DFT results

GGA-PBEsol gives CaWMnP2 (I-4m2) (-2% uniaxial strain along [100]) a density of states within about 0.2 eV of the Fermi level of 0.658 states/eV per atom, a spin polarisation near the Fermi level of 1.68 %, a largest spin moment on one atom of 2.284 μB, an energy relative to the unstrained cell of 1.458 meV/atom and a uniaxial stress, positive in tension of -1.326 GPa.